First-principles data

Crystal & Space group & Case & Method & E_surf [J m-2] \\
\hline
Sc₂RuCo & P4/mmm & (110) facet, 11.1 Å thick & GGA-PBEsol & 2.1 \\
CuGa2AsTe2 & I-4m2 & (100) surface, 8.3 Å film & r²SCAN & 0.5 \\